Computed values

aqueous [GeCl4(OH)(H2O)]⁻ (octahedral, singlet) was studied in ωB97M-V/SMD//B3LYP-D4 with no outer waters, where its intrinsic atomic orbital charge on Ge equals 1.16 e, its mean intrinsic atomic orbital charge per Cl ligand equals -0.46 e, its intrinsic atomic orbital charge on the hydroxide ligand equals -0.49 e, its intrinsic atomic orbital charge on the water ligand equals 0.18 e and its intrinsic atomic orbital charge on the most positive H equals 0.432 e. aqueous [Ge(C6H5O7)(OH)2(H2O)]⁻ (octahedral, singlet, ligand bound by 1 alcohol O and 2 carboxyl O, protonated at carboxyl O; ligand, in any protonation state: citrate) was studied in ωB97M-V/SMD//B3LYP-D4 with no outer waters, where its intrinsic atomic orbital charge on Ge equals 1.69 e, its intrinsic atomic orbital charge on the citrate ligand equals -1.89 e, its mean intrinsic atomic orbital charge per hydroxide ligand equals -0.50 e, its intrinsic atomic orbital charge on the water ligand equals 0.21 e and its intrinsic atomic orbital charge on the most positive H equals 0.442 e. aqueous [GeF4(OH)2]²⁻ (octahedral, singlet) was studied in ωB97M-V/SMD//B3LYP-D4 with no outer waters, where its intrinsic atomic orbital charge on Ge equals 1.80 e, its mean intrinsic atomic orbital charge per F ligand equals -0.66 e, its mean intrinsic atomic orbital charge per hydroxide ligand equals -0.57 e and its intrinsic atomic orbital charge on the most positive H equals 0.383 e. Within ωB97M-V/SMD//B3LYP-D4 with no outer waters, [GeF<sub>4</sub>(H<sub>2</sub>O)<sub>2</sub>]⁰(aq) (octahedral, singlet) is found to have an intrinsic atomic orbital charge on Ge of 1.90 e, a mean intrinsic atomic orbital charge per F ligand of -0.60 e, a mean intrinsic atomic orbital charge per water ligand of 0.26 e and an intrinsic atomic orbital charge on the most positive H of 0.457 e. Within ωB97M-V/SMD//B3LYP-D4 with no outer waters, aqueous [GeF3(OH)(H2O)2] (octahedral, singlet) is found to have an intrinsic atomic orbital charge on Ge of 1.84 e, a mean intrinsic atomic orbital charge per F ligand of -0.61 e, an intrinsic atomic orbital charge on the hydroxide ligand of -0.49 e, a mean intrinsic atomic orbital charge per water ligand of 0.24 e and an intrinsic atomic orbital charge on the most positive H of 0.453 e.